First-principles data

Calculations on a pair made of a Cl-for-O substitution and a vacancy on the O sublattice in monoclinic ZrO2 (charge -2, spin 1/2, on the O site with 4 Zr at a mean 2.21 Å and the O site with 3 Zr at a mean 2.09 Å, about C1 symmetry, nucleus: Zr with 7 O at 2.06 to 2.25 Å, 3.44 Å from the atom with the most spin) with DD-PBE0 on HSE06 geometries (remark: not checked against measurements) yield a quadrupole coupling eQVzz/h of ⁹¹Zr of -26.4 MHz.